DFT results

Crystal  Symmetry  Functional  Remark  Result
AgHgBrF2  P21/m  HSE06  -  calculated energy gap 1.75 eV
ZnNi4Co2  C2/m  r2SCAN  -  average atomic basin volume of cobalt from Bader analysis 10.6 Å³; average atomic basin volume of nickel from Bader analysis 11.1 Å³; average atomic basin volume of zinc from Bader analysis 10.7 Å³
Zn2Fe6C  P4/mmm  r2SCAN  -  width of the energy range where the principal components of Re ε differ in sign 0.00 eV; mean imaginary part of the interband dielectric function from 800 to 2500 nm 37
TiCaTeO6  P-31c  r2SCAN  -  principal component of the electric field gradient at the calcium site -0.71 ×10²¹ V/m²; asymmetry parameter of the electric field gradient at Ca 0.00; absolute value of eQV_zz/h at the calcium nucleus 0.701 MHz; highest nuclear quadrupole resonance frequency of calcium 0.150 MHz; principal component of the electric field gradient at the titanium site 2.17 ×10²¹ V/m²; asymmetry parameter of the electric field gradient at Ti 0.00
SnIn12Mg6  R-3m  r2SCAN  -  Im ε_inter at ħω = 0.5 eV 200; Im ε_inter at ħω = 0.75 eV 118; Im ε_inter at ħω = 1 eV 80; Im ε_inter at ħω = 1.25 eV 57; Im ε_inter at ħω = 1.5 eV 41; Im ε_inter at ħω = 2 eV 21
IrAlSr2O6  Fm-3m  r2SCAN  -  calculated energy gap including spin-orbit interaction 0.00 eV
Rb2Sr2NpO6  C2/m  r2SCAN  -  electron effective mass me* along the a direction 17 m₀; conduction-band effective mass along b 30 m₀; electron effective mass perpendicular to the ab plane 45 m₀
LiMgN2H18B3  P63/m  r2SCAN  -  ΔHf -0.35 eV/atom
YbYAgS3  C2/m  r2SCAN  -  Im ε_inter at ħω = 0.5 eV 8.3; Im ε_inter at ħω = 0.75 eV 4.6; Im ε_inter at ħω = 1 eV 4.0; Im ε_inter at ħω = 1.25 eV 3.1; Im ε_inter at ħω = 1.5 eV 2.1; Im ε_inter at ħω = 2 eV 1.4
VCs2Br4  I4/mmm  r2SCAN+U+rVV10  -  electron density-of-states effective mass 3.2 m₀; NC (300 K) 1.4e+20 cm^-3; gap to the next-higher conduction band in the same spin channel 0.19 eV; hole effective mass 9.7 m₀; mh* (DOS) 9.9 m₀; NV (300 K) 7.8e+20 cm^-3
CrNa2Br4  C2/m  HSE06  -  calculated smallest direct band-gap energy Eg,dir 3.18 eV
C8H8CuF6N4Sb  P-1  r2SCAN+rVV10  -  ρ 2.45 g/cm3
Sm2NdK3Te6  C2/m  HSE06  4f levels left out  calculated smallest direct band-gap energy Eg,dir 2.46 eV; calculated energy gap including spin-orbit interaction 1.56 eV; calculated minimum direct band gap with spin-orbit coupling 2.34 eV
Bi4Pd5Mg4  R3m  r2SCAN  -  λ_dip (reflectance) 620 nm; reflectance at the local minimum of the reflection spectrum 34 %
FeCu3S4  I-42m  r2SCAN  -  worst-axis ρ0λ 19.8 ×10⁻¹⁶ Ω m²; transport spin polarization Pt 98 %
SrLaMg2Ru  P4/mmm  r2SCAN  -  Sr 4d contribution to N(EF) in states per eV per Sr atom 0.77; La 5d contribution to N(EF) in states per eV per La atom 0.86; La 4f contribution to N(EF) in states per eV per La atom 0.16; Ru 4d contribution to N(EF) in states per eV per Ru atom 0.58